Calculated properties

RPBE on r²SCAN+rVV10 geometries gives a shorted capacitor of wurtzite AlN (0001) between Ti-ended TiN(111) electrodes (8 cation planes thick, rock-salt TiN strained to fit the film, abrupt single-domain model, with 1/3 N added for each outermost cation at its top interface) (remark: not checked against measurements) a difference in average electron barrier height of the two interfaces (polarization up minus down) of -0.13 eV and a Eup − E_down per unit area of -1.78 J m⁻².